Computed values

Calculations on PdAsP in Cc, no. 9 with r2SCAN+rVV10 yield a formation energy of -0.39 eV per atom. With r²SCAN, we obtain for PbAcTe in I4/mmm, no. 139 a volume of 36.1 Å³ per atom. With r²SCAN, we obtain for GeTaS$_{2}$ in P6$_{3}$/mmc, no. 194 (wavelength: 633, thickness: 10) a least plasma energy over polarisations of 2.54 eV, a reflectance at 633 nm of 43 %, a plasmonic quality −ε1/ε2 at 633 nm of 0.00, a lightness L* of 72, a redness a* of -2 and a yellowness b* of 9. Calculations on Li6Cu8Zn15 in R-3m with r²SCAN yield a width of the hyperbolic range of photon energy of 0.00 eV, a chroma C* of 22, a lightness L* of 87, a redness a* of 4, a yellowness b* of 22 and a least plasma energy over polarisations of 6.89 eV.